| crystal | space group | system | method | remark | result |
|---|---|---|---|---|---|
| amorphous In-Zn oxide (In:Zn = 5:1) | - | In atom (bonded to 6 O; 2.57 Å from the defect) at interstitial H (charge +1; as a hydroxyl; nearest metals Zn at 2.5 Å, In at 2.6 Å, In at 2.6 Å, In at 3.0 Å and Zn at 3.2 Å) | HSE06 on r2SCAN geometries | such values missed their lab check, which had only other elements; a learned potential made the glass | nuclear quadrupole interaction constant C_Q(¹¹⁵In) 242 MHz |
| zinc-blende GaAs | F-43m | As on Ga's site next to C on As's site, charge +1, C3v symmetry | RPBE at r2SCAN's lattice | - | C–As bond length at the defect (64-site supercell, single k-point) 2.027 Å |
| scandium–oxygen bond rupture by H2O2 in water, with the oxygen–oxygen bond preserved, for the Sc(OH)2(H2O)–OSi(OH)3 cluster representing scandium silicate | - | alternative path (not the lowest found) with the incoming ligand adding to the metal first, 3 extra explicit waters, 1 M etchant | ωB97M-V/SMD//B3LYP-D4 | this method missed its lab check; rough, as a constrained structure stands in for a saddle; the metal has fewer neighbors than in many solids, so may react far more easily than its film; the metal may hold too few waters; ωB97M-V's barriers on metals are below measured ones; forms with a further bridge, which can be much lower, were left out | overall free-energy barrier ΔG‡ (25 °C, largest climb from the reactants or any earlier minimum) 59.8 kJ/mol |
| the reaction SiH2I2* → SiHI2* + H* on Si-terminated CoSi2(111) precovered with 1.3 iPr-amd per nm² | - | 1.49 nm² cell, iPr-amd: N,N'-diisopropylacetamidinate | rev-vdW-DF2 | not checked against measurements | surface reaction energy ΔE, each adsorbate in its own cell -0.92 eV |
| β-Si3N4 (0001) surface holding 6.0 F atoms and 6.0 NH species per nm² | - | C atom (in C4H10Al; bonded to 3 H and C; one of 2 alike) of reacted AlEt3 (split into C4H10AlF (with F from the slab, on F) and C2H5 (on Si)), adsorbate coverage of 0.67 per nm² | r2SCAN ΔSCF on r2SCAN+rVV10 geometries | its lab check passed, but had no case like this; other products may be lower | C 1s binding energy (referenced to the vacuum level of the adsorbate-free surface, calibrated to one measured line) 289.81 eV |
| monoclinic HfO2 | - | nearest-neighbor Y_Hf–Nb_Hf pair, charge +1, spin 1/2, about C1 symmetry, nucleus: O with 3 Hf at 2.03 to 2.16 Å, 2.74 Å from the atom with the most spin | PBEsol on HSE06 geometries | - | ¹⁷O Fermi contact term -6.18 MHz; uniaxial hyperfine constant b of the oxygen-17 nucleus (A∥ = a + 2b) -13.4 MHz; ¹⁷O CQ -1.28 MHz; net unpaired spin inside the atomic Voronoi polyhedron 0.086 electrons |
| Ir(111) (clean) | - | band of the antisymmetric C-H stretch of CH2 bonded to C and Ir (one mode per cell) at the reacting site after the step Ru(EtCp)2 → C14H17Ru* + H* (Ru(EtCp)2 dissociates at a C-H bond of an ethyl's CH3), slab model with a cell area of 1.0 nm² | r2SCAN+rVV10 | the product may have lower forms | average interatomic distance in the bonds that stretch 1.097 Å; longitudinal interatomic force constant (Cartesian IFC) of the bond 29.0 eV/Å² |
| Ru(0001) (clean) | - | band of the antisymmetric deformation of CH3 bonded to Ru and Si (mixed with the antisymmetric deformation of CH3 bonded to Si; the higher in wavenumber of 2 such; 2 modes per cell) at the reacting site before the step SiMe3* → SiMe2* + Me* (earlier: SiMe3(NMe2) dissociates at its bond to NMe2), slab model with a cell area of 1.0 nm² | r2SCAN+rVV10 | such values missed their lab check in r2SCAN+rVV10 | harmonic wavenumber of the lowest mode in the band 1421 1/cm; position of the band's highest-lying mode in the harmonic approximation 1433 1/cm |